Calculated properties

| compound | symmetry | system | method | remark | ionization potential [eV] |
|---|---|---|---|---|---|
| (110)-oriented B<sub>2</sub>CS surface | I-42d | 8.8 Å film | MVS | - | 5.34 |
| GaAl3P2Sb2 | Cm | (010) surface, 10.3 Å film | HISS | - | 5.84 |
| LiO2Cl | - | S substituting for Cl in a sheet, 1 in 8 | LDA | doubtful | 3.62 |
| (001)-oriented PtBiS surface | P2<sub>1</sub>3 | 6.3 Å film | r2SCAN+SOC | - | 4.69 |
| (11-20)-oriented KLiTlSb surface | R3m | 7.1 Å film | LDA | - | 3.67 |
| (0001)-oriented BeO surface | P6<sub>3</sub>/m | 5.5 Å film | HSE06 | - | 8.61 |
| Al2SiS | I-42d | (110) surface, 7.8 Å film | HSE06 | - | 5.47 |
| (11-20)-oriented MgCN<sub>2</sub> surface | P6<sub>3</sub>/mmc | 6.5 Å film | HSE06 | - | 6.28 |